Computed values

Formula  Symmetry  Functional  Formation enthalpy [eV atom⁻¹]
ordered GeS0.25Te0.75  Pm  PBEsol  -0.12
In3GaPAs3  Pmm2  r2SCAN  -0.38